Simulation summary

| Formula | System | Theory | Remark | E<sub>seg</sub> relative to a substitutional site in bulk Mo (negative if bound) [eV] |
|---|---|---|---|---|
| Si at the Σ13 (510)[001] symmetric tilt grain boundary in bcc Mo | substituting for Mo 1.3 Å from the boundary plane, one solute atom per 0.76 nm² | DFT (r2SCAN) | this method missed its lab check | -1.05 |